Computed values

Formula; System; Functional; Remark; Core-level In 3d binding-energy shift (relative to its element's mean in the defect-free film) [eV]
amorphous In-Ga-Zn-O (In:Ga:Zn = 2:3:1); "In atom (with a share of the trapped electrons; neighbours O at 2.13, 2.20, 2.21 and 2.32 Å; nearest metal Ga at 2.70 Å; 2.87 Å from the defect) at interstitial H (charge -1; as a hydroxyl; nearest metals Zn at 2.5 Å, Ga at 2.6 Å, In at 2.8 Å, In at 2.9 Å and In at 3.0 Å)"; LAK ΔSCF on r2SCAN geometries; "not checked against measurements; a learned potential made the glass; metals trap two of the electrons, and in HSE06 such forms are almost never as stable as charge +1; includes a lasting rearrangement of the glass; without the cell's charged background, about 0.2 eV higher per unit of positive charge"; -0.54